Calculated properties

hybrid DFT (HSE06) run on interstitial B near the interface of HfO2/SiO2 on Si(001) (model 2), 0.0 Å into the amorphous SiO2 from interface 3, the second interface of SiO2 with HfO2, bonded to 2 O at charge +3, bonded to 2 Hf + 1 O at charge -1 (remark: one site in one model; a metastable level; includes a wider rearrangement of the stack; not converged with the cell's size; its depth differs with its charge; this method missed its lab check) finished: transition level above valence band of Si (+3/+2) = 0.09 eV, transition level below conduction band of Si (+3/+2) = 1.04 eV, transition level above valence band of amorphous HfO2 (+3/+2) = 2.84 eV, transition level below conduction band of amorphous HfO2 (+3/+2) = 2.72 eV, transition level above valence band of amorphous SiO2 (+3/+2) = 3.68 eV, transition level below conduction band of amorphous SiO2 (+3/+2) = 3.80 eV
DFT (r2SCAN) run on N on Si's site near the interface of nitrided SiO2 on Si(001), 2.6 Å into the Si from interface 1 (remark: one site in one model; one charge is only metastable; includes a wider rearrangement of the stack; the same calculation in HSE06 missed its lab check) finished: transition level above valence band of Si (-1/-2) = 0.95 eV
HISS run on complex of hydrogen with silicon-site nitrogen close to where HfO2 meets (001)-oriented Si, interface 1 (HfO2 on the upper Si(001) face), 2.1 Å into the Si (remark: one site in one model; includes a wider rearrangement of the stack; its depth differs with its charge; the same calculation in HSE06 missed its lab check) finished: transition level above valence band of Si (+2/0) = 0.41 eV
hybrid DFT (HSE06) run on a Si vacancy near the interface of Si4O5N2 on Si(001), 7.7 Å into the Si from interface 1, at a site bonded to 4 Si (remark: one site in one model; this method missed its lab check) finished: transition level above valence band of Si (-1/-2) = 1.04 eV, transition level below conduction band of Si (-1/-2) = 0.09 eV, transition level above valence band of amorphous Si4O5N2 (-1/-2) = 3.56 eV, transition level below conduction band of amorphous Si4O5N2 (-1/-2) = 2.45 eV
DFT (r2SCAN) run on O vacancy near the interface of Hf0.5Zr0.5O2 on SiO2 on Si(001), interface no. 4, lower (001) face of Si/amorphous SiO2, 1.0 Å from the interface into the SiO2, site coordinated by 2 Si (remark: one site in one model; a metastable level in HSE06; not converged with the cell's size; the same calculation in HSE06 missed its lab check) finished: transition level above valence band of Si (+2/+1) = 0.38 eV